Simulation summary

When the solute Al on the (111) surface of copper in Fm-3m (surface: unreconstructed (557), step type: A, terrace width: 12.4 Å, step length per Al: 7.6 Å, substitution site: step-edge Cu) is calculated with PBEsol (remark: converged only to about 0.04 eV), the change in the work function from the clean surface's is 0.04 eV.
When the solute Cd on the (111) surface of nickel in Fm-3m (stepped (557) surface, no reconstruction, close-packed A steps, one topmost-layer Ni in the middle of the 12.0 Å wide terrace replaced by Cd every 7.3 Å along the step direction) is calculated with PBEsol (remark: converged only to about 0.04 eV), the change in the work function from the clean surface's is -0.11 eV.
When the solute Cd on the (111) surface of palladium in Fm-3m (surface: vicinal (332) (unreconstructed), step: B (close-packed, triangular microfacet), terrace width: 12.7 Å, coverage: 1 Cd/8.2 Å of step, configuration: step-attached adatom) is calculated with PBEsol (remark: converged only to about 0.04 eV), the change in the work function from the clean surface's is -0.17 eV.
We ran PBEsol on the solute Ru on the (110) surface of Mo in Im-3m (unreconstructed, with the step along [1-11], on the vicinal (5 4 -1) surface with terraces 11.5 Å wide, one Ru per 8.1 Å of step, with Ru in place of a top-layer Mo atom at the step's foot) (remark: converged only to about 0.04 eV) and found that its change in the work function from the clean surface's is 0.00 eV.
When the solute In on the (0001) surface of Ru in P63/mmc (unreconstructed, with the B step (close-packed, with a triangular microfacet), on the vicinal (01-19) surface with terraces 10.5 Å wide on average, between A and B steps in turn, one In per 8.1 Å of step, with In as an adatom on the terrace, in an hcp hollow) is calculated with PBEsol (remark: converged only to about 0.04 eV), the change in the work function from the clean surface's is -0.17 eV.
When adsorbed atomic H on the (111) surface of platinum in Fm-3m ((557) vicinal, no reconstruction, 13.6 Å terraces separated by close-packed, square-microfaceted A steps, one H every 8.3 Å along the step direction, bound to 1 terrace Pt midway between steps) is calculated with PBEsol (remark: converged only to about 0.04 eV), the change in the work function from the clean surface's is -0.06 eV.